Computed values

[MEAM (force field)] (11-20)-oriented NiPd surface (R-3m), 6.6 Å slab: surface formation energy = 1.65 J/m^2
[PET-OMAD-S (machine-learned potential)] (001)-oriented rock-salt lead(II) telluride surface (Fm-3m), 12.9 Å slab: surface formation energy = 0.19 J/m^2
[PET-MAD-S 1.6 (machine-learned potential)] Ru2Rh (C2/c), (001) surface, 10.6 Å film: surface formation energy = 2.66 J/m^2
[r²SCAN] (10-10)-oriented BaCu surface (P63/mmc), 11.6 Å slab: surface formation energy = 0.62 J/m^2
[GGA-PBEsol] (010)-oriented ScIn2AlN4 surface (Cm), 8.5 Å slab: surface formation energy = 1.55 J/m^2
[PW91] (100)-oriented γ-MoNi3 surface, 8.3 Å slab (remark: doubtful: it includes the strain energy of another functional's geometry): surface formation energy = 2.17 J/m^2
[GGA-PBEsol] hafnium orthosilicate (HfSiO4) (Cmmm), (010) slab, 9.8 Å slab (remark: doubtful: it includes the strain energy of another functional's geometry): surface formation energy = 1.53 J/m^2
[MACE-MPA-0 (machine-learned potential)] (11-20)-oriented ordered MgS0.5Se0.5 surface (R-3m), 5.6 Å slab: surface formation energy = 0.78 J/m^2